We ran PBEsol+DMFT on Co3Pd (Pm-3m) and found that its largest long-lived d-shell local moment in the paramagnetic state is 1.402 μB, its largest instantaneous d-electron local moment is 1.811 μB and its mass enhancement factor is 4.197.
When Ga on the Zn site in Mn3Pd4Zn (I4/mmm) (substituted fraction x = 1/4) is calculated with PBEsol+DMFT, the largest long-lived d-shell local moment in the paramagnetic state is 4.008 μB and the largest instantaneous d-electron local moment is 4.088 μB.
When WPd2 (Immm) is calculated with PBEsol+DMFT, the largest long-lived d-shell local moment in the paramagnetic state is 0.020 μB and the largest instantaneous d-electron local moment is 0.811 μB.
When a film with its surfaces parallel to the (001) planes of ScVSb (approximately 13 Å thick, indexed in the ordered unit cell, with Zr on the outermost Sc sites) is calculated with PBEsol+DMFT, the largest long-lived d-shell local moment in the paramagnetic state is 0.769 μB, the largest instantaneous d-electron local moment is 2.145 μB and the mass enhancement factor is 1.438.
When Sn on the Si site in Nb4SiC2P (P-6m2) (substituted fraction x = 1/4) is calculated with PBEsol+DMFT, the largest long-lived d-shell local moment in the paramagnetic state is 0.094 μB and the largest instantaneous d-electron local moment is 1.694 μB.
We ran PBEsol+DMFT on Ti2MnFe (Fm-3m) and found that its largest long-lived d-shell local moment in the paramagnetic state is 0.400 μB, its largest instantaneous d-electron local moment is 1.908 μB and its mass enhancement factor is 1.387.
When Pt12Co2Ni (I4/m) is calculated with PBEsol+DMFT, the largest long-lived d-shell local moment in the paramagnetic state is 1.679 μB, the largest instantaneous d-electron local moment is 1.932 μB and the mass enhancement factor is 2.478.
When the (110) surface of Co2Ni (I4/mmm) (6.9 Å film) is calculated with PBEsol+DMFT, the largest long-lived d-shell local moment in the paramagnetic state is 1.323 μB, the largest instantaneous d-electron local moment is 1.775 μB and the mass enhancement factor is 2.997.
When Co4Ga3Sn (R-3m) is calculated with PBEsol+DMFT, the largest long-lived d-shell local moment in the paramagnetic state is 0.350 μB and the largest instantaneous d-electron local moment is 1.383 μB.
When Y2NiF8 (C2/m) is calculated with PBEsol+DMFT, the largest long-lived d-shell local moment in the paramagnetic state is 1.928 μB and the largest instantaneous d-electron local moment is 1.946 μB.
When the (100) surface of ScCoH3 (Cmcm) (5.2 Å film) is calculated with PBEsol+DMFT, the largest long-lived d-shell local moment in the paramagnetic state is 0.813 μB and the largest instantaneous d-electron local moment is 1.483 μB.
When Se on the Zn site in beta-ZnMoO4 (substituted fraction x = 1/4) is calculated with PBEsol+DMFT, the largest long-lived d-shell local moment in the paramagnetic state is 0.864 μB and the largest instantaneous d-electron local moment is 1.646 μB.